r2SCAN+U run on Y2ZnMnO6 (No. 14) finished: average spin moment ms per Mn site including the moments it induces = 3 μ_B
r2SCAN+rVV10 run on FrMgP (No. 129) finished: avg. Bader vol. (Fr) = 41.4 Å3, avg. Bader vol. (Mg) = 6.7 Å3, avg. Bader vol. (P) = 41.9 Å3
r2SCAN run on Bi3In4S10 (P-1) finished: shear modulus μ = 23.4 GPa, Young's modulus of elasticity = 60.1 GPa, Poisson's ratio ν = 0.29, ρ = 5.85 g/cm3, incompressibility K = 46.2 GPa, AU = 0.97
r2SCAN run on Nb4SnC2As (No. 187) finished: shortest Nb–C bond length = 2.20 Å, shortest Nb–As bond length = 2.66 Å, shortest Nb–Sn bond length = 2.99 Å
r2SCAN run on dysprosium oxytelluride (Dy2O2Te) (No. 139) finished: number of electrons in occupied 5d states per Dy atom = 1.4, occupied Dy 5d band centre relative to the VBM = -4.17 eV, number of electrons in occupied 2p states per O atom = 4.9, occupied O 2p band centre relative to the VBM = -4.15 eV, number of electrons in occupied 5s states per Te atom = 1.7, occupied Te 5s band centre relative to the VBM = -10.60 eV
r2SCAN shifted to the HSE06 gap run on Ge-fresnoite (barium titanium germanate) (No. 100) finished: refractive index extrapolated to infinite wavelength = 1.79, high-frequency relative permittivity = 3.22, 589 nm refractive index = 1.82, birefringence Δn at long wavelengths = 0.071, birefringence Δn at 589 nm = 0.073, Abbe number (νd) = 43
r2SCAN shifted to the HSE06 gap run on MgBeSe2 (No. 8) finished: refractive index extrapolated to infinite wavelength = 2.23, high-frequency relative permittivity = 4.96, 589 nm refractive index = 2.31, birefringence Δn at long wavelengths = 0.014, birefringence Δn at 589 nm = 0.018, Abbe number (νd) = 21
r2SCAN run on RuIrZn (I4mm) finished: Re(ε) at 633 nm = 0.67, dielectric loss factor ε″ at 633 nm wavelength = 32
r2SCAN run on Pd5GeSb (No. 123) finished: bulk modulus B = 161 GPa
r2SCAN+rVV10 run on Rb3UNp2S6 (No. 12) finished: effective density of states for holes at T = 300 K = 3.3e+20 cm⁻³, separation of the two highest valence bands in the VBM spin channel = 0.01 eV, energy offset to the valence-band maximum of the other spin channel = 2.68 eV
r2SCAN run on Fr2PbO3 (No. 63) finished: me* along c = 0.33 mₑ, electron effective mass along [100] = 0.40 mₑ, electron m* (∥ b) = 0.43 mₑ
r2SCAN run on ScNiIrSi3 (No. 139) finished: ε″ (interband, 0.5 eV) = 53, ε″ (interband, 0.75 eV) = 38, ε″ (interband, 1 eV) = 29, ε″ (interband, 1.25 eV) = 18, ε″ (interband, 1.5 eV) = 18, ε″ (interband, 2 eV) = 16